DFT results

Calculations on RbCrSe₂O₈ (P-3) (using the RbCrS₂O₈ cell parameters) with PBEsol (remark: doubtful) yield a conduction-band effective mass of 3.07 m_e. With TASK, we obtain for Rb₂CaSe₂O₈ (R-3m) (-2.25% biaxial (0001) strain at constant perpendicular cell length) a conduction-band effective mass of 0.68 m_e. With HISS, we obtain for C₁₃H₁₆Ru (P2₁2₁2₁) a conduction-band effective mass of 3.37 m_e. Calculations on ordered Ba₀.₅Ca₀.₅HfO₃ (Pmm2) with PBEsol yield a conduction-band effective mass of 0.62 m_e. Calculations on Ga3Al3Sb2PAs3 (Cm) (-3% uniaxial strain along [100]) with HSE06 yield a conduction-band effective mass of 0.25 m_e. Calculations on C₄Cl₆ (C2/m) with LDA yield a conduction-band effective mass of 1.71 m_e. Calculations on Pb3Sb2O8 (C2/m) with r2SCAN+rVV10 yield a conduction-band effective mass of 0.42 m_e. With LDA, we obtain for AuInGeSe₂S₂ (C2) a conduction-band effective mass of 0.11 m_e. Calculations on SnC₂N₂Se₂ (P-1) (pressure: 3 GPa) with MS1 (remark: doubtful) yield a conduction-band effective mass of 1.01 m_e. Calculations on KLaZrSnO₆ (I-4) (biaxially strained by +2% in the (110) plane) with PBEsol (remark: doubtful) yield a conduction-band effective mass of 0.67 m_e. With r2SCAN+D3(BJ), we obtain for ordered AlTe₀.₂₅Se₀.₂₅S₀.₅ (P1) a conduction-band effective mass of 0.50 m_e. With r2SCAN+D3(BJ), we obtain for C12H12N2Te2 (P-1) (at 4 GPa) a conduction-band effective mass of 0.81 m_e. With LDA, we obtain for Ga2AlB2As5 (P1) a conduction-band effective mass of 0.34 m_e. Calculations on EuFCl (P4/nmm) (uniaxial strain ε = +2% along [001]) with r2SCAN yield a conduction-band effective mass of 0.71 m_e. With HISS, we obtain for AgHF2 (P63/mmc) (+2.4% biaxial strain in the (0001) plane, other dimensions held) a conduction-band effective mass of 0.62 m_e. With r2SCAN+D3(BJ), we obtain for ruthenium(VIII) oxide (C2/c) (biaxially strained by -1% in the (001) plane) a conduction-band effective mass of 2.41 m_e. With r2SCAN, we obtain for Ba₂ZnO₃ (Immm) (uniaxial strain ε = +1% along [100]) a conduction-band effective mass of 0.62 m_e. Calculations on Hf₂NbVO₈F₂ (Cm) (pressure: 2 GPa) with PBEsol (remark: doubtful) yield a conduction-band effective mass of 2.17 m_e. With LDA, we obtain for C₂H₄N₂S₂ (P2₁/c) (pressure: 3 GPa) (remark: doubtful) a conduction-band effective mass of 1.46 m_e. With rev-vdW-DF2, we obtain for Ba2SOCl2 (C2) a conduction-band effective mass of 1.03 m_e. Calculations on LiBSe₂ (I-42d) (under uniaxial strain of -1.5% in the [001] direction, other dimensions fixed) with rSCAN yield a conduction-band effective mass of 0.40 m_e. Calculations on PbSe₃ (P2₁/m) with r2SCAN+rVV10 yield a conduction-band effective mass of 0.23 m_e. With r2SCAN, we obtain for PbTaNbV2O11 (R3m) (-2% biaxial strain in the (0001) plane) a conduction-band effective mass of 0.91 m_e. With r2SCAN, we obtain for BeCN₂ (I-42d) a conduction-band effective mass of 0.90 m_e. With r2SCAN, we obtain for post-perovskite aluminium oxide (pressure: 6 GPa) a conduction-band effective mass of 0.39 m_e. Calculations on SnH₂F₂ (C2/c) (pressure: 1 GPa) with HSE06+D3 (remark: doubtful: it relaxed to a cell whose proportions differ from the given one's by over 8%) yield a conduction-band effective mass of 0.86 m_e. Calculations on C₃H₉ClSi (P2₁/m) (pressure: 8 GPa) with r2SCAN+D3(BJ) yield a conduction-band effective mass of 1.18 m_e. Calculations on Ca₂GaNbO₆ (I4/m) with r2SCAN (remark: doubtful) yield a conduction-band effective mass of 2.19 m_e. With LAK, we obtain for ZrSi₄C₅ (R3m) a conduction-band effective mass of 0.35 m_e. Calculations on Li₂PdS₂ (Cmc2₁) with vdW-DF-C09 yield a conduction-band effective mass of 0.72 m_e. Calculations on cadmium aluminate (P-42m) with optB88-vdW yield a conduction-band effective mass of 0.35 m_e. With r2SCAN, we obtain for ZnTiH₆ (Fm-3m) a conduction-band effective mass of 2.08 m_e.